crystal & system & functional & energy of the quartet relative to the doublet [kJ/mol] \\
\hline
gaseous Ni(CH3NC(CH2)NCH3)(Me-amd) & Me-amd: N,N'-dimethylacetamidinate & PBE0-D3(BJ)//ωB97X-D3(BJ) & 13.9 \\